Simulation summary

With r2SCAN+rVV10, we obtain for SrF2(111) [Fm-3m] on top of Mo(110) [Im-3m] (remark: this method missed its lab check) a static dielectric constant κ of the film's parent bulk crystal perpendicular to the interface of 6.49 and a bulk high-frequency dielectric constant of the film material along the film normal of 2.18. Calculations on SrGe on a 3C-SiC(001) substrate with DFT (r2SCAN) yield an interface energy of 1.79 J m⁻². Calculations on I4/mmm ZrAl3(101) on I4/mmm Y2BiO2(103) with r2SCAN+rVV10 yield a work of separation per unit area of 2.03 J m⁻², a shortest interfacial contact distance of 1.89 Å and an interfacial contact potential of 0.67 eV. Calculations on RuO2(110) [P42/mnm] on top of RuSb2(010) [Pnnm] with r2SCAN+rVV10 yield a shortest interfacial contact distance of 2.01 Å and an interfacial dipole of 1.07 eV. Calculations on Fd-3m TiW(110) [bcc (110)] on Cmc21 HfGeTe4(010) with r2SCAN+rVV10 yield a shortest interfacial contact distance of 2.62 Å and an interfacial dipole of 0.29 eV. With r2SCAN+rVV10, we obtain for Ge2Sb2Te5(0001) [P-3m1] on top of Bi2O2Se(103) [I4/mmm] a work of separation per unit area of 0.39 J m⁻², a shortest interfacial contact distance of 3.17 Å and an interfacial dipole of -0.02 eV. With DFT (r2SCAN), we obtain for V3Ir on a Ge(111) substrate an interface energy of 1.00 J m⁻². With r2SCAN+rVV10, we obtain for Ag5SbS4(010) [Cmc21] on top of AlSb(111)B [F-43m] a work of separation per unit area of 1.09 J m⁻², a shortest interfacial contact distance of 2.39 Å and an interfacial dipole of 0.55 eV. Calculations on I-42d ZnSnSb2(110) on F-43m ZnTe(110) with r2SCAN+rVV10 with HSE06 band edges (remark: not checked against measurements) yield a VBO (ZnSnSb2 relative to ZnTe) of 0.83 eV and a CBO (ZnSnSb2 relative to ZnTe) of -0.84 eV. With a dielectric-dependent hybrid + spin-orbit coupling, we obtain for SrSn0.25Ti0.75O3/La0.5Bi0.5ScO3 on La0.5Bi0.5ScO3(001) a VBO (SrSn0.25Ti0.75O3 relative to La0.5Bi0.5ScO3) of -0.659 eV, a calculated band gap E_g of SrSn0.25Ti0.75O3 of 3.708 eV and a calculated band gap E_g of La0.5Bi0.5ScO3 of 3.841 eV. With r2SCAN with HSE06 band edges, we obtain for Sn on an α-Ga2O3(0001) substrate (remark: this method failed its lab check) an n-type barrier height of 1.36 eV and a p-type barrier height of 3.27 eV. Calculations on Nb3Sn on CdS(000-1) with DFT (r2SCAN) yield an interface energy of -0.25 J m⁻². With HSE06 + spin-orbit coupling, we obtain for the AlxGa1−xAs (x = 0.5)–GaAs1−xPx (x = 0.5625) heterointerface grown on GaAs(001) a CBO (GaAs0.4375P0.5625 relative to Al0.5Ga0.5As) of -0.113 eV, a VBO (Al0.5Ga0.5As relative to GaAs0.4375P0.5625) of -0.133 eV, a calculated band gap E_g of Al0.5Ga0.5As of 1.956 eV and a calculated band gap E_g of GaAs0.4375P0.5625 of 1.711 eV. Calculations on the interface between Al0.5Ga0.5O1.09N0.27 and 4H-SiC with r2SCAN with hybrid band edges (remark: a learned potential made the glass; this method failed a lab check: barrier for electrons) yield a CBO (Al0.5Ga0.5O1.09N0.27 relative to 4H-SiC) of -0.413 eV. With r2SCAN with HSE06 band edges, we obtain for RuAl on 3C-SiC(001) (remark: this method failed its lab check) an n-type barrier height of 0.51 eV and a p-type barrier height of 1.71 eV. With r2SCAN+rVV10, we obtain for monolayer ZrS2 on Ag(110) a work of separation without relaxation of 0.934 J m⁻², an equilibrium interlayer distance d_eq of 2.282 Å, a work function Φ of the contact of 4.148 eV and a VL shift on addition of the two-dimensional layer of 1.084 eV. Calculations on NiSi2 on an AlSb(110) substrate with DFT (r2SCAN) yield an interface energy of 0.83 J m⁻². With r2SCAN with HSE06 band edges, we obtain for Fe5Si3 on a Si(111) substrate, with interfacial P (remark: this method failed its lab check) an n-type barrier height of 0.38 eV and a p-type barrier height of 0.74 eV. With r2SCAN+rVV10 with HSE06 band edges, we obtain for Pd(111) on a Sn-terminated orthorhombic perovskite-type CaSnO3(010) substrate an n-type barrier height of 1.93 eV. Calculations on the GeTe(100) [Fm-3m]/CaHCl(001) [P4/nmm] interface with r2SCAN+rVV10 with HSE06 band edges yield a VBO (GeTe relative to CaHCl) of 2.89 eV and a CBO (GeTe relative to CaHCl) of -1.75 eV. With r2SCAN+rVV10 with HSE06 band edges, we obtain for Pm-3m YPd3(111) on P63/mmc InGaO3(0001) (remark: this method failed a lab check: a barrier's change between two metals on one substrate) an n-type barrier height of -0.12 eV and a p-type barrier height of 3.41 eV. With r2SCAN+rVV10, we obtain for IrGe4(0001) [P3121] on top of V2O5(001) [P21/m] a shortest interfacial contact distance of 1.84 Å and an interfacial dipole of -2.68 eV. With HSE06 + spin-orbit coupling, we obtain for the In0.125Al0.125Ga0.75As0.375P0.625–Ge heterointerface grown on GaAs(110) (remark: this method failed a lab check: barrier for electrons) a CBO (Ge relative to In0.125Al0.125Ga0.75As0.375P0.625) of -0.233 eV. With r2SCAN+rVV10 with HSE06 band edges, we obtain for the ZnSe(100) [F-43m]/KMgF3(100) [Pm-3m] interface a VBO (ZnSe relative to KMgF3) of 3.95 eV and a CBO (ZnSe relative to KMgF3) of -3.51 eV.